Compound  Space group  Case  Functional  Remark  Highest zone-center phonon frequency [cm⁻¹]
SrPbSe2  P4/mmm  -  DFT (LDA)  without LO-TO splitting  164
ZrSn2S5Se  P3m1  -  rVV10  without LO-TO splitting  329
PdPtAgAl  I4/mmm  -  hybrid DFT (HSE06)  without LO-TO splitting  346
In2GaF5  I4mm  uniaxial strain ∥ [110]: +2%, transverse dimensions constant  r2SCAN+rVV10  without LO-TO splitting  590
Ta2Co  I4/mcm  biaxial ε∥ = -2%, (001) plane  DFT (r2SCAN)  without LO-TO splitting  321
YAgP  P-6m2  -  hybrid DFT (HSE06)  without LO-TO splitting  311
HgB2C8N8  P-3m1  (0001) in-plane biaxial strain of +3%, no out-of-plane cell relaxation  PET-MAD-S 1.6+D3(BJ) (machine-learned potential)  without LO-TO splitting  2195
KRbIn2As2O  Cm  -  hybrid DFT (HSE06)  without LO-TO splitting  591
HfTi4ZrN6  P4/mmm  -  PET-OMAD-S (machine-learned potential)  without LO-TO splitting  614
CaPb2SnTe4  P2/m  +1.2% uniaxial strain along [001]  DFT (PBEsol)  without LO-TO splitting  170
LaPdPt4  Cmmm  -  DFT (PBEsol)  without LO-TO splitting  251
NbNi2Al  P4/mmm  -  SevenNet-0 (machine-learned potential)  without LO-TO splitting  267